DFT results

α-cristobalite GeO2, (1 0 0) surface plane, 5.0 Å thick / PBEsol+D3(BJ) / electron affinity χ: 4.83 eV
antifluorite Li2Se (space group Fm-3m), I atom occupying a Se lattice site (ISe), on 1 of 16 sublattice sites / PBE (remark: doubtful) / net spin magnetisation per cell: 0.185 μ_B / maximum local spin moment: 0.002 μ_B
α-Ga2O3 (space group R-3c), (0001) surface, 6.7 Å film / r2SCAN / mean NN distance: 1.865 Å / slab thickness between the outermost nuclei: 4.552 Å / shortest interatomic distance d_min: 1.779 Å
TiSSe, Br substituting for Se in a sheet, 14.3% Br / PBEsol / electronic DOS in a window of about ±0.4 eV centered on the Fermi energy: 0.318 states/eV per atom
Ti3CN2 (space group P-3m1), (10-10) surface plane, 7.8 Å thick / LDA (remark: doubtful: it includes the strain energy of another functional's geometry) / E_surf: 3.62 J/m²
MgCdZnO3 (space group P3m1), neutral Mg monovacancy (VMg), 24-site supercell / PBE / average nearest-neighbor outward relaxation at the defect site: 0.257 Å / max. displacement of host atoms: 0.315 Å
BaZrTe6 (space group Amm2), neutral Zr interstitial, 32-atom cell, from the pure elements / PBE+D3(BJ) / E_form: -0.55 eV
ordered W0.5Mo0.5Se2 (space group P-6m2), neutral Mo monovacancy (VMo), in-plane strain: -1.6% biaxial, plane: (0001), cell size: 24 atoms, μi = μi(pure element) / LDA (remark: doubtful: it includes the strain energy of another functional's geometry) / E_form: 5.35 eV